Computed values

According to r²SCAN, monoclinic Hf₄SbO₆(AsO₄)₃ (Cm, No. 8) has a heat of formation of -2.46 eV per atom.
According to r²SCAN, cubic Ag₃AlO₄ (P4̄3n, No. 218) has a shear modulus μ of 27 GPa and a Young's modulus of 76 GPa.
At the r2SCAN+rVV10 level, monoclinic Na₂HfGeO₅ (P2₁/c, No. 14) shows a compression modulus of 108 GPa.
At the r²SCAN level, cubic Fe₂₂GaB₆ (F4̄3m, No. 216) shows a shear modulus μ of 83 GPa and a Young's modulus of 216 GPa.
According to r²SCAN, tetragonal Mn₂FeN₃ (I4/mmm, No. 139) has a density of 6.27 g cm⁻³, an energy relative to competing phases of 79 meV atom⁻¹, a cohesive energy E_c of 4.61 eV per atom and a total density of states (TDOS) at E_F of 0.38 per eV per atom.
At the PBEsol level, the (001) surface of triclinic Ag₁₅Cd₈ZnGe₇BSe₃₂ (P1, No. 1) shows a surface energy σ of 0.27 J m-2.
At the r²SCAN level, tetragonal BaZnO₂ (I4̄2d, No. 122) shows a compression modulus of 91 GPa.
At the r²SCAN level, rocksalt PaAs shows a shear modulus μ of 64 GPa and a Young's modulus of 163 GPa.
According to r²SCAN, monoclinic Na₂Sc₂₄Sb₆N₂₁ (C2/m, No. 12) has a calculated band-gap energy of 0.00 eV.
At the r²SCAN level, the (2̄41) surface of triclinic Al₃SbO₇ (P1̄, No. 2) shows a surface energy σ of 1.12 J m-2.
At the r²SCAN level, Li4ScHf2N5 (P21/m) shows a volume per atom of 10.1 Å3/atom.
According to r2SCAN+rVV10, hexagonal Au (P6₃/mmc, No. 194) has a shear modulus μ of 23 GPa and a Young's modulus of 64 GPa. Experiment gives Au (fcc, Fm-3m) a Young's modulus of 79 GPa (293 K, annealed). Experiment gives Au (phase not stated) a shear modulus of 27.4 GPa (78 K, wire, torsional oscillation).
At the r2SCAN+rVV10 level, the (231) surface of SnGe4 (I41/a) shows a work function Φ of 4.87 eV.
At the r2SCAN+rVV10 level, tetragonal NH₄In₄I₅ (P4̄, No. 81) shows a heat of formation of -0.48 eV per atom.
According to r2SCAN+rVV10, the (201) surface of C3S2 (Cmce) has a surface energy σ of 0.11 J m-2.
At the HSE06 level, NdHfSbO6 (P312) (remark: 4f levels left out) shows a calculated band-gap energy of 5.24 eV.
According to DD-r2SCANH, MgCr2O7 (R-3m) has a smallest vertical gap relative to the band gap E_g, both from DD-r2SCANH of 0.04 eV.
According to r²SCAN, the (111) surface of Lu2NiSi6 (C2/m) (no spin) has a work function Φ of 3.85 eV.
According to r²SCAN, the (110) surface of orthorhombic TlZnO(AsO₄) (Pnnm, No. 58) has a surface energy σ of 0.48 J m-2.
At the r²SCAN level, orthorhombic ScHf₂Ge₃ (Pnma, No. 62) shows a heat of formation of -0.75 eV per atom.
At the r2SCAN+rVV10 level, orthorhombic La₄Si₂PO₈Cl (Pnma, No. 62) shows a shear modulus μ of 49 GPa and a Young's modulus of 125 GPa.
At the r²SCAN level, orthorhombic Hf₃GaN (Cmcm, No. 63) shows a volume per atom of 16.3 Å3/atom.
At the HSE06 level, trigonal RhTi₃V₄S₁₄ (P3, No. 143) shows a calculated direct gap E_g^dir of 0.61 eV.
At the a learned potential, on a structure that the potential relaxed and DFT didn't level, trigonal Hf₂Ti₂Cu₂C₃ (P3̄m1, No. 164) shows a MLIP-relaxed volume (no DFT relaxation) of 12.93 Å3/atom, an E_f (MLIP energy and geometry, not DFT-relaxed) of -0.635 eV per atom and a MLIP energy above competing phases (MLIP-relaxed structure, no DFT relaxation) of 109 meV atom⁻¹.